Computed values

[HSE06] alpha-aluminum(III) oxide (space group R3̄c), carbon–gallium complex (C_{Al}–Ga_{Al}), charge +3, spin 1, about C1 symmetry, nucleus: Ga with 5 O at 1.84 to 2.11 Å, part of the defect, 3.36 Å from the atom with the most spin (remark: the isotropic part lacks core polarization): gallium-69 hyperfine parameter along the principal axis of weakest coupling = -2.15 MHz, ⁶⁹Ga A-tensor eigenvalue of intermediate magnitude = -2.84 MHz, gallium-69 hyperfine parameter along the principal axis of strongest coupling = -3.16 MHz
[PBE0-D3(BJ)//ωB97X-D3(BJ)] gas-phase dissociative electron attachment e⁻ + YCl2(NEt2) → YCl2 + NEt2⁻ (remark: not checked against measurements): thermochemical threshold at 0 K = 3.09 eV
[BEEF-vdW on rescaled rev-vdW-DF2 geometries] As substituting for one Zr atom at a depth of 1.1 Å in Si-terminated ZrSi₂(021), axis convention c < a < b, As does not stay on the substitutional site (remark: the same calculation in rev-vdW-DF2 missed its lab check on pure metals; metastable, as a structure with a displaced host atom lies lower): substitution energy of As for Zr (As referenced to gas-phase AsH₃ minus 3/2 H₂, Zr to solid Zr) = 2.67 eV
[RPBE ΔSCF on r²SCAN+rVV10 geometries] bare Co(0001), O atom (bonded to H and O) of intact adsorbed H2O2, coverage 1.19 per nm² (remark: not checked against measurements; at best metastable, as a reacted form is lower): vacuum-referenced O 1s binding-energy shift ΔE_b (adsorbate-free work function φ added) from O attached to H and O in gaseous H₂O₂ = -4.46 eV